First-principles data

1. Hf3AlN (space group Cmcm), (001) surface plane: r2SCAN+rVV10 surface formation energy 2.34 J m-2